First-principles data

At the r2SCAN meta-GGA level, Pd8As [#139] shows a reflectance (450 nm) of 63 %, a reflectance (550 nm) of 69 %, a reflectance (633 nm) of 72 % and a reflectance (650 nm) of 72 %.

At the r2SCAN meta-GGA level, La2Ir3InGa4 [#115] shows a states at Fermi level with spin-orbit coupling of 0.68 per eV per atom.

At the r2SCAN meta-GGA level, NiIr2 [#164] shows an electrons per atom (filled shells, Ni 3d) of 8.7, a band centre from the Fermi level (filled shells, Ni 3d) of -2.05 eV, an electrons per atom (filled shells, Ir 5d) of 7.9 and a band centre from the Fermi level (filled shells, Ir 5d) of -3.83 eV.

According to r2SCAN meta-GGA, Zr3InN [C2/m] has a colour CIELAB (L*) of 78, a colour CIELAB (a*) of -1, a colour CIELAB (b*) of 2 and a colour CIELAB (C*) of 2.

According to r2SCAN meta-GGA, Ni5InSb [#123] has a formation energy of -0.05 eV per atom.

At the r2SCAN meta-GGA level, Y2B3C [#25] shows a volume of 11.3 Å³ per atom.

At the r2SCAN+U level, CrVO4-type TiPO4 [Cmcm] shows a mean electron effective mass of 4.70 electron masses.

At the r2SCAN meta-GGA level, YbNb3O6 [P6322] shows a states at Fermi level with spin-orbit coupling of 0.52 per eV per atom.

At the r2SCAN meta-GGA level, MoMnPt2 [#123] shows a quadrupole coupling size (Mn) of 6.66 MHz and a highest NQR line (Mn) of 2.00 MHz.

According to r2SCAN meta-GGA, ZnPuF6·3H2O [#15] has a magnetisation of 0.28 T.

At the r2SCAN meta-GGA level, Fr3Am(PO4)2 [#164] shows a hole mass (in the ab plane) of 18 m_e.

According to r2SCAN meta-GGA, Hf2ZrNiPd3As4 [#6] has a volume of 17.6 Å³ per atom.